DFT results

compound & symmetry & system & theory & remark & result \\
\hline
iridium & Fm-3m & substrate-free layer, 3.11 nm thick, parallel to the (111) plane, 14 atomic planes, ordered array of 7.8 H adatoms per nm² on the upper surface & r²SCAN & - & separation of atomic planes 1 and 2 from the top after relaxation 2.192 angstrom; separation of atomic planes 2 and 3 from the top after relaxation 2.226 angstrom; separation of atomic planes 3 and 4 from the top after relaxation 2.228 angstrom \\
ruthenium aluminide & Pm-3m & substrate-free layer, 0.63 nm thick, parallel to the (110) plane, 3 atomic planes, ordered array of 7.9 O adatoms per nm² on the upper surface & r²SCAN & magnetic here, unlike the bulk, perhaps spuriously & separation of atomic planes 1 and 2 from the top after relaxation 2.162 angstrom; separation of atomic planes 2 and 3 from the top after relaxation 2.086 angstrom \\
nickel monoaluminide & Pm-3m & substrate-free layer, 0.72 nm thick, parallel to the (100) plane, thickness 5 atomic layers, two Al-terminated surfaces, plus an ordered top-side H adlayer, areal density 6.1 at./nm² & r²SCAN & - & separation of atomic planes 1 and 2 from the top after relaxation 1.348 angstrom; separation of atomic planes 2 and 3 from the top after relaxation 1.494 angstrom; separation of atomic planes 3 and 4 from the top after relaxation 1.492 angstrom \\
NiSi & Pnma & free-standing 1.84 nm thick (010) film, 11 atomic layers & r²SCAN & - & separation of atomic planes 1 and 2 from the top after relaxation 1.570 angstrom; separation of atomic planes 2 and 3 from the top after relaxation 1.671 angstrom; separation of atomic planes 3 and 4 from the top after relaxation 1.660 angstrom \\